pseudomorphic Pd film on Mg(0001) by PBEsol (remark: the same calculation in r2SCAN+rVV10 missed its lab check on wetting) -> ΔE_f (ML 1) per atom vs. unstrained bulk metal, negative for wetting -0.03 eV, differential formation energy per atom of monolayer 2 (reference: unstrained bulk metal) 0.67 eV, differential formation energy per atom of monolayer 3 (reference: unstrained bulk metal) 0.31 eV, change in surface energy on adding the first monolayer, relative to the bulk metal -0.05 J/m^2, E_b(1 ML) = (E_slab + N E_atom − E_ML/slab)/N 4.47 eV, energy of the substrate-capped first monolayer relative to the uncapped overlayer, per film atom -0.94 eV